r2SCAN meta-GGA gives the trigonal Ir2RuSi2 (10-11) surface [P-3m1] (11.4 Å thin film) a surface formation energy of 2.16 J m⁻².
TM predicts that the tetragonal C4Ta3Ti (100) surface [I4/mmm] (11.0 Å thin film) (remark: doubtful: it includes the strain energy of another functional's geometry) has a surface formation energy of 2.05 J m⁻².
r2SCAN meta-GGA gives the orthorhombic Mn5Nb6Ru (001) surface [Immm] (19.4 Å thin film) a surface formation energy of 2.86 J m⁻².
HSE06 hybrid DFT gives the trigonal Cd2Se3Zn (11-20) surface [P3m1] (8.4 Å thin film) a surface formation energy of 0.28 J m⁻².
PET-MAD-S 1.6 (machine-learned potential) gives the tetragonal Mo2TaW (110) surface [P4/mmm] (6.7 Å thin film) a surface formation energy of 3.14 J m⁻².
r2SCAN meta-GGA predicts that the (11-20) surface of Ti4AuAsN2 [P-6m2] (4.6 Å film) has a surface formation energy of 1.82 J m⁻².
DFT-LDA gives the (110) surface of Sc4TiIr5 [P4/mmm] (8.7 Å film) (remark: doubtful: it includes the strain energy of another functional's geometry) a surface formation energy of 2.45 J m⁻².
r2SCAN+rVV10 predicts that the orthorhombic CoFe2Ni3 (100) surface [Cmmm] (5.2 Å thin film) (remark: doubtful: it includes the strain energy of another functional's geometry) has a surface formation energy of 2.90 J m⁻².
PET-OMat-S (machine-learned potential) predicts that the orthorhombic C3FeLa3 (110) surface [Cmcm] (13.4 Å thin film) has a surface formation energy of 1.33 J m⁻².
r2SCAN+rVV10 gives the tetragonal NbNiSi (100) surface [P4/nmm] (5.3 Å thin film) a surface formation energy of 3.11 J m⁻².
r2SCAN+D4 predicts that the B8 aluminium phosphide (11-20) surface (10.7 Å thin film) (remark: doubtful: it includes the strain energy of another functional's geometry) has a surface formation energy of 1.14 J m⁻².
Measurements on Co (Fm-3m) find a mean surface energy of 2.282 J/m² (high temperature, near melting point). DFT-LDA gives the (0001) facet of hexagonal cobalt metal (Co) [P6/mmm] (11.2 Å thin film) a surface formation energy of 3.42 J m⁻².